| compound | symmetry | case | theory | remark | result |
|---|---|---|---|---|---|
| Ga5PAs4 | I-4m2 | (100) surface, 4.0 Å film | r2SCAN | - | valence band maximum below the vacuum level 5.47 eV |
| TiLi2N2 | P-3m1, No. 164 | (11-20)-oriented surface, slab thickness = 7.6 Å | r2SCAN | - | electron affinity 2.63 eV |
| VAgSrTe3 | P21/m, No. 11 | (1 0 0)-oriented surface, slab thickness = 7.6 Å | HISS | - | largest single-site spin moment (m_max) 2.270 μB |
| Pt3TaMg2 | P4/mmm, No. 123 | - | PBEsol | without LO-TO splitting | highest Γ-point phonon frequency 311 cm^-1 |
| TaV2SnS8 | P2/m | - | HSE06+D3(BJ) | - | largest single-site spin moment (m_max) 1.806 μB |
| In5PAs4 | I4/mmm, No. 139 | (0 0 1)-oriented surface, slab thickness = 14.0 Å | HSE06 | - | work function Φ 4.74 eV |
| HgPH3 | P21/m, No. 11 | atomically thin sheet, 1 layer thick | r2SCAN+rVV10 | - | valence band maximum below the vacuum level 5.70 eV |
| Co3Rh3WTi | P-4m2, No. 115 | neutral antisite W on the Co sublattice (next to 2 Co, 6 Rh, 2 Ti and 2 W), 32-atom supercell, referenced to the pure elements | r2SCAN+rVV10 | - | energy of formation 0.91 eV |
| pyrite-type GeN2 | Pa-3, No. 205 | Ti-on-Ge substitution, 1/8 substitution | r2SCAN+rVV10 | - | calculated widest gap in the density of states around EF 1.207 eV; calculated ε(lowest unoccupied) − ε(highest occupied) 1.207 eV |
| WNbTe4 | P-3m1, No. 164 | Bi-on-W substitution, 1/6 substitution | r2SCAN+rVV10+SOC | - | near-Fermi-level density of states (DOS, window half-width ≈ 0.4 eV) 0.556 states/eV per atom |
| ZnYMgCa | P4mm, No. 99 | - | PET-OMAD-S (machine-learned potential) | without LO-TO splitting | highest Γ-point phonon frequency 211 cm^-1 |
| Pt4HfS4Se6 | C2/m, No. 12 | neutral Se monovacancy (site 3 of 3), 30-atom supercell, referenced to the pure elements | PET-OMAD-S+D3(BJ) (machine-learned potential) | - | energy of formation 2.09 eV |